Simulation summary

r²SCAN run on Mg3Ag6Zn in P21/m finished: 4d orbital population per Ag atom (occupied states) = 9.9, occupied Ag 4d band center relative to the Fermi level = -5.22 eV, 3d orbital population per Zn atom (occupied states) = 10, occupied Zn 3d band center relative to the Fermi level = -7.68 eV
HSE06 run on tetragonal AuAg2F in P4/mmm, #123 finished: calculated band gap E_g = 0.00 eV